Computed values

We ran Boltzmann equation in PBEsol on intermetallic Ti6PtZn (Pm-3) (temperature: 300) (remark: without scattering by electrons; metallic, and in good metals electrons carry most of the heat; the lattice part leaves out scattering by electrons, so may be too high) and found that its average phonon thermal conductivity at room temperature from Boltzmann transport with the PBEsol functional is 10.70 W m-1 K-1, its smallest principal value of the PBEsol BTE lattice thermal conductivity tensor at room temperature is 10.70 W m-1 K-1 and its max/min anisotropy ratio of κ_lat at room temperature from Boltzmann transport calculations using the PBEsol functional is 1.00.